Calculated properties

At the r2SCAN+D3(BJ) level, TeAsCl (P3m1, No. 156) shows an average volume per atom of 26.7 Å^3/atom.
According to HSE06+D3, BiNS₂Cl₆ (Immm, No. 71) has a calculated density of 2.951 g/cm3, a mean NN distance of 2.176 Å, an a of 7.265 Å, a unit-cell parameter b of 8.091 Å, a c of 9.568 Å and a mean distance d_avg of the 6 nearest atoms from the Bi site of 2.478 Å.
According to DFT-PBEsol, Hg₃SnSeTe₃ (R3m, No. 160) has an average volume per atom of 26.8 Å^3/atom.
At the MS-B86bl level, LaYGeN₂O₂ (P3m1, No. 156) shows an orientationally averaged effective hole mass (harmonic average) of 1.806 mₑ.
According to MACE-MPA-0 (machine-learned potential), BaTlO6I (P312) has an incompressibility of 66 GPa.
When unstrained BeTe (F-43m) is measured, the band gap is 2.8 eV. At the r2SCANh level, B3 BeTe (applied [110]–[001] shear of +6.75%) shows a calculated bandgap energy of 2.42 eV.
According to Stillinger-Weber (force field), HgCd₃Zn₄Te₈ (R3m, No. 160) has an average volume per atom of 31.0 Å^3/atom.
According to SevenNet-l3i5+D3(BJ) (machine-learned potential), BaPb₂P₂O₈ (R3m, No. 160) has a formation energy from the elements of -2.30 eV per atom.
According to HSE06+D3, C₂HgN₂ (I-42d, No. 122) (applied [110]–[001] shear of +1.5%) has a calculated E_g^dir of 6.489 eV, an orientationally averaged effective hole mass (harmonic average) of 2.359 mₑ, an E_strain of -0.301 meV/atom and a shear stress σ_s of 0.062 GPa.
In the lab, HgS (red HgS, P3121) at ambient pressure shows a band gap of 2.1 eV. According to DFT (LDA), alpha-HgS (at 2 GPa) has a calculated E_g^dir of 1.152 eV.
According to LC-ωPBE, Pb₄Sn₄S₂Te₅Se (P2/m, No. 10) (remark: doubtful) has a calculated bandgap energy of 3.75 eV.
According to PBEsol+SOC, InMn₂Rh₃ (P4/mmm, No. 123) (uniaxial [001] strain of +1.6%) has a calculated bandgap energy of 0.00 eV.
At the PET-OMAD-S+D3(BJ) (machine-learned potential) level, Sc₆YInAl₄N₁₂ (Cm, No. 8) (remark: without LO-TO splitting) shows an ω_max(Γ) of 764 cm⁻¹.
According to DFT-r2SCAN, SnGeSi₆ (I-4, No. 82) (biaxial ε_∥ = +2.4%, (100) plane) has an average volume per atom of 22.6 Å^3/atom.
According to DFT (LDA), NbMo2CrN2 (P4mm) has a magnetic moment per atom of 0.27 μ_B/atom.
At the DFT-HSE06 level, CoAg (R-3m, No. 166) (AFM, alternating (0001) planes) (remark: doubtful: it includes the strain energy of another functional's geometry) shows a ΔE vs. the FM-initialized calculation of -106.0 meV per Co atom.